With LAK on r2SCAN geometries, we obtain for a Zn atom (neighbours O at 1.84, 1.86, 2.07 and 2.13 Å; nearest metal Zn at 3.13 Å; 2.41 Å from the defect) at interstitial H (charge +1; as a hydroxyl; nearest metals Zn at 2.4 Å, Zn at 2.5 Å, In at 2.7 Å, Ga at 3.5 Å and In at 3.6 Å) in a-InGaZnO₄ at a low density of 5.24 g/cm³ (remark: such values missed their lab check; a learned potential made the glass) a C_Q (e²qQ/h) of ⁶⁷Zn of -34.1 MHz and an electric field gradient asymmetry parameter of 0.43.